Calculated properties

r²SCAN+rVV10 run on amorphous SiO2 with 4.1 OH per nm², reaction O-H* + O-Sb(NMe2)2* → (O)2Sb(NMe2)* + HNMe2 (later ligand exchange; following O-H* + Sb(NMe2)3 → O-Sb(NMe2)2* + HNMe2; the grafted Sb is bonded to one O of the surface), 1.45 nm² cell (remark: one patch of a glass that a learned potential made) finished: Bader charge on the reacting O atom in the transition state = -1.56 e, Bader charge on the reacting H atom in the transition state = 0.58 e, Bader charge on the reacting Sb atom in the transition state = 1.78 e, Bader charge on the reacting N atom in the transition state = -1.22 e
PBEsol with a finer k-mesh on r²SCAN+rVV10 geometries run on shorted FeCAP made of (001)-oriented Pca21 Hf0.5Zr0.5O2 and (111)-oriented, hafnium-terminated HfN electrodes, 8 cation planes thick, ordered alloy, rock-salt HfN strained to fit the film, abrupt single-domain model, polarization counted from cubic fluorite, polarized from bottom to top, with one O moved from the film's outermost layer into the electrode at the bottom interface, one per 79 Å², neutral cell (remark: the same calculation in r2SCAN+rVV10 missed its lab check; the electrode is strained by up to 5.3%; the film became distorted at an interface) finished: energy to transfer that O atom into the electrode = 6.63 eV
r2SCAN run on amorphous InGaZnO_x (In/Ga/Zn molar ratio 1/1/4), In atom (bonded to 5 O; 3.03 Å from the defect) at an O vacancy (charge +2; the missing O was bonded to 1 In and 2 Zn; nearest metals Zn at 1.9 Å, Zn at 2.2 Å, Zn at 2.6 Å, In at 3.0 Å and In at 3.4 Å) (remark: not checked against measurements; a learned potential made the glass; without the cell's charged background, about 0.2 eV higher per unit of positive charge; with the core hole its sign may differ) finished: initial-state ΔBE(In 1s) vs. the In mean in the defect-free film = -0.07 eV, In 1s binding energy shift without final-state effects, relative to the same atom in the absence of the defect = -0.27 eV
r²SCAN molecular dynamics run on initially clean TiN(100) with 2.8 H atoms added per nm², recoil ejection of TiH from the surface, 8.873 eV center-of-mass recoil of TiH along the outward normal, with its Ti atom 1.74 Å below the highest atom and 5 Ti-N bonds to the substrate, cell area 0.71 nm², T = 0 K, one trajectory finished: ΔE_pot at 125.8 fs = 7.91 eV
rev-vdW-DF2 run on surface reaction MoNBr2(ads) + H(ads) → MoNBr(ads) + HBr(ads) on Mo/N-terminated β-Mo2N(001) (remark: this method puts whole depositions too far uphill) finished: reaction energy for separately adsorbed reactants and products = 1.74 eV
r2SCAN run on β-Ga2O3 in C2/m, oxygen-site carbon complexed with an interstitial hydrogen atom, oxygen site having 3 gallium neighbours, mean distance 1.91 Å, excess of spin-up over spin-down worth 0 μB at charge +3 and 1 μB at charge +2, charge +3 relaxed to a metastable form (remark: it has rearranged away from the named sites; one charge is never the lowest (negative U); from an extrapolated curve; such values missed their lab check) finished: relaxation energy in charge state +2, from the equilibrium geometry of charge state +3 = 3.20 eV
ωB97X-D3(BJ) run on homogeneous gas reaction in which NbHF4 and BH3 swap ligands to yield NbH2F3 and BH2F finished: reaction entropy ΔS_r (298 K, 1 bar) = 14.4 J/(mol K), ΔZPE of reaction = 3.5 kJ mol⁻¹
rev-vdW-DF2 run on Cu(acac)2 adsorbed on Al/Cu-terminated θ-CuAl2(101), acac: acetylacetonate (remark: some starts fell apart, so it may be short-lived) finished: Cu–C bond distance in the adsorbate = 2.37 Å
LC-ωPBE-D3(BJ)/SMD//B3LYP-D4 run on oxidation of the Si-Si bond of cluster-model SiGe, Si(OH)3-Si(GeH3)3, by peracetic acid (PAA) in water, stepwise oxidation mechanism, 3 additional explicit waters, etchant concentration 1 mol/L (remark: this method missed its lab check; in ωB97M-V/SMD it lies below a neighboring minimum, so is no barrier from that side) finished: Gibbs free energy change from the isolated reactants to the second transition state (hydrogen transfer) at 25 °C = 56.0 kJ mol⁻¹
HSE06 on r²SCAN geometries run on amorphous In-Ga oxide (In:Ga = 1:5), Ga atom (bonded to 5 O; 3.28 Å from the defect) at an O vacancy (charge +2; the missing O was bonded to 1 In and 2 Ga; nearest metals Ga at 1.7 Å, Ga at 2.3 Å, In at 2.5 Å, Ga at 3.0 Å and Ga at 3.2 Å) (remark: such values missed their lab check; a learned potential made the glass) finished: ⁷¹Ga quadrupolar coupling constant C_Q = 16.4 MHz
r²SCAN ΔSCF on r²SCAN+rVV10 geometries run on pristine hexagonal La2O3(0001), surface O atom (bonded to 4 La; 0.9 Å below the adsorbate-free surface's top heavy atom; one of 3 alike) beside reacted hexafluorobutadiene (split into 3 × F (on La) and C4F3 (on La and O)), surface coverage 0.83 nm⁻² (remark: its lab check passed, but had no case like this; other products may be lower; a little less sure, as it converged slowly) finished: O 1s core ionization energy (relative to the vacuum level of the surface with no adsorbate, calibrated using one experimental peak) = 533.22 eV
r²SCAN molecular dynamics run on F-terminated Si(100)-(2×1) (one F per dimer atom), one impact of a neutral 50 eV Ar atom, normal incidence, aimed 0.1 Å from the highest Si atom, on a line passing 0.59 Å from an F 1.5 Å above the top and 0.10 Å from an Si at the top, slab at 0 K, depths below the host's highest atom, negative above it (remark: one trajectory, not a mean) finished: ΔE_pot at 0.8 fs = -0.01 eV, ΔE_pot at 5 fs = 0.13 eV, ΔE_pot at 9.2 fs = 1.86 eV, ΔE_pot at 13.6 fs = 11.10 eV, ΔE_pot at 16.7 fs = 15.78 eV, ΔE_pot at 19.1 fs = 12.52 eV
r²SCAN molecular dynamics run on Si0.5Ge0.5(100)-(2×1), with one H on each dimer atom, then modified (added HF: 4.9 per nm²), recoil ejection of SiF3 from the surface, kick along the outward normal to the group SiF3 as a whole, which has 1 Si-Ge bond to the surface and whose Si lies 1.44 Å below the highest atom, 1.22 nm² cell at 0 K, one trajectory after a recoil of 4.797 eV (remark: may be off, as the trajectory didn't conserve energy well) finished: ΔE_pot at 16.3 fs = 0.21 eV, ΔE_pot at 31.3 fs = 0.62 eV, ΔE_pot at 49.3 fs = 1.05 eV, ΔE_pot at 68.8 fs = 1.35 eV, ΔE_pot at 92.8 fs = 1.58 eV, ΔE_pot at 124.3 fs = 2.07 eV
HSE06 on r²SCAN geometries run on amorphous oxide of In and Zn in the atomic ratio 1:1, O atom (bonded to 4 In; to 3 In without the defect; 3.09 Å from the defect) at interstitial H (charge -1; as H on metal; nearest metals Zn at 1.7 Å, In at 1.9 Å, Zn at 2.9 Å, Zn at 3.3 Å and Zn at 3.4 Å) (remark: such values missed their lab check; a learned potential made the glass; usually not the lowest form at this charge; includes a lasting rearrangement of the glass) finished: ¹⁷O QCC (C_Q) = 2.70 MHz
r2SCAN run on an O vacancy with 2 N in place of 2 O beside it near the interface of amorphous HfO2 on amorphous SiO2, 1.2 Å into the amorphous HfO2 from interface 1 (remark: one site in one model; involves a charge at which two N have bonded as N2 or its anion; the defect moves or rebonds away from this site; a nearby site is lower; a lower state of another sort isn't counted; an unsure charge correction; the same calculation in HSE06 missed its lab check) finished: thermodynamic transition level ε(+5/0) relative to the valence band maximum of amorphous HfO2 = 1.69 eV
G0W0@ωB97X-D3(BJ)//ωB97X-D3(BJ) run on gaseous Rh(acac)(C2H4), name: (acetylacetonato)(ethylene)rhodium (remark: not checked against measurements) finished: IE of occupied level 1, numbered from the top with degenerate levels merged = 7.2 eV, IE of occupied level 2, numbered from the top with degenerate levels merged = 7.6 eV, IE of occupied level 3, numbered from the top with degenerate levels merged = 8.3 eV, IE of occupied level 4, numbered from the top with degenerate levels merged = 8.3 eV, IE of occupied level 5, numbered from the top with degenerate levels merged = 9.0 eV, IE of occupied level 6, numbered from the top with degenerate levels merged = 9.9 eV
PW6B95-D3(BJ)//ωB97X-D3(BJ) run on homogeneous gas reaction in which RuF5 and AlI3 swap ligands to yield RuF4I and AlFI2 (remark: not checked against measurements) finished: enthalpy of reaction at 298 K = -154.8 kJ mol⁻¹
ωB97X-D3(BJ) run on product complex (PC) for the ligand exchange MoOCl3(g) + Zn(C2H5)2(g) → MoO(C2H5)Cl2(g) + Zn(C2H5)Cl(g), doublet state finished: d(Mo–Cl) for the bond broken by the reaction = 2.48 Å, Mayer bond order of the reaction's scissile Mo–Cl bond = 0.58, d(Zn–C) for the bond broken by the reaction = 4.90 Å, Mayer bond order of the reaction's scissile Zn–C bond = 0.00, d(Mo–C) for the bond formed by the reaction = 2.11 Å, Mo-C MBO (bond formed on reaction) = 1.04
PBEsol on r²SCAN+rVV10 geometries run on shorted capacitor of polar (Pca21) Hf0.5Zr0.5O2 (001) on Ti-ended TiN(111) and under Mo(110), 8 cation planes thick, ordered alloy, rock-salt TiN and bcc Mo strained to fit the film, abrupt single-domain model, polarization counted from cubic fluorite, polarized away from the top interface (remark: not checked against measurements; the film became distorted at an interface) finished: electric field in the film perpendicular to the interfaces (positive in the polarisation direction) = -5.5 MV/cm
LAK with a full core hole on r²SCAN geometries run on amorphous InGaZnO_x (In/Ga/Zn molar ratio 2/2/1), O atom (of a hydroxyl; neighbours Ga at 1.87 Å (which has 4 O), Ga at 2.05 Å (5 O); H at 0.997 Å; 1.0 Å from the defect) at interstitial H (charge +1; as a hydroxyl; nearest metals Ga at 2.2 Å, Ga at 2.5 Å, Ga at 2.7 Å, In at 2.8 Å and Ga at 3.3 Å), spectral broadening 1 eV, measured ZnO peak used as the energy calibration standard (remark: such values missed their lab check; a learned potential made the glass) finished: O K-edge absorption threshold (taken at a cross-section of 0.25 Mb) = 533.92 eV, centroid energy of the O K-edge absorption spectrum between 528 and 548 eV = 539.58 eV, location of the 1st of 3 maxima in the O K-edge absorption cross-section = 535.6 eV, energy of the 2nd of 3 maxima in the oxygen K-edge X-ray absorption spectrum = 538.8 eV, photon energy at the 3rd of 3 O K-edge absorption maxima = 541.4 eV
r²SCAN molecular dynamics run on AlF3, aluminum recoil atom, 176-atom α-AlF3 supercell at 0 K, 6-fold F-coordinated recoil atom, direction ≈ [11-20] + 3°, 38° to the nearest bond, b = 0.2 Å for the Al atom 4.8 Å ahead, one trajectory, T_recoil = 61.6 eV finished: excess potential energy over the defect-free crystal at t = 3.22 fs = 6.06 eV, excess potential energy over the defect-free crystal at t = 4.87 fs = 11.38 eV, excess potential energy over the defect-free crystal at t = 7.2 fs = 11.40 eV, excess potential energy over the defect-free crystal at t = 10.96 fs = 13.57 eV, excess potential energy over the defect-free crystal at t = 16.43 fs = 28.96 eV, excess potential energy over the defect-free crystal at t = 24.02 fs = 28.35 eV
optB86b-vdW on r²SCAN geometries run on cubic TiC in Fm-3m, beryllium diffusion via vacancies, C-site substitutional–vacancy pair, vacancy also on the C site (remark: not checked against measurements) finished: solute–vacancy binding energy (positive = attractive) = 0.07 eV
rev-vdW-DF2 run on Al(CH3)3 adsorbed on Mo(110) precovered with 10.7 O per nm², 1.12 nm² cell (remark: an adsorbed state may be short-lived; it may split as it lands; the layer has a lower arrangement that the search missed) finished: total net Bader charge summed over the adsorbate atoms = 0.31 e, adsorption-induced work function change = -0.60 eV, maximum harmonic vibrational wavenumber of the adsorbate = 3010 cm-1
HSE06 run on monoclinic HfO2 in P21/c, Sn on Hf's site next to interstitial H, net spin 0 μB at charge +1 and 1 μB at charge 0 (remark: one charge is never the lowest (negative U)) finished: transition level ε(+1/0) measured from the VBM = 4.46 eV, donor ionization energy (+1/0) = 1.26 eV